First-principles data

At the HSE06 ΔSCF on r2SCAN+rVV10 geometries level, a C atom (in C12H33N4Zr; bonded to 3 H and C; C-C 1.52 Å; one of 3 alike) of reacted Zr(NEtMe)4 (turned into C12H33N4Zr (with H from the slab, on O)) on (0001)-oriented crystalline SiO2 (α-quartz) with 9.7 geminal surface hydroxyls per nm² (coverage = 0.70/nm2) (remark: not checked against measurements; other products may be lower) shows a core-level C 1s binding-energy shift (relative to C bonded to 3 H and C in gaseous Zr(NEtMe)4) of -0.07 eV.